[DFT-LDA] alpha-PbO, 2D sheet, 4 layers thick: calculated band gap = 1.47 eV [lab value: bulk PbO (litharge (α, tetragonal), P4/nmm): band gap 1.9 eV]